Re_W in a-Ru46W28N26, site-averaged by r²SCAN (remark: a learned potential made the glass) → net Bader charge of Re 0.79 e, atoms-in-molecules (AIM) volume of Re 14.4 Å³, on-site magnetic moment of Re 0 μ_B, distance from Re to its nearest neighbor 2.00 Å